Calculated properties

Task: estimate the r²SCAN result for MnZr in contact with a-Al2O3 (remark: a learned potential made the glass; this method failed a lab check: effective work function on HfO₂).
Answer: gate electrode EWF 3.605 eV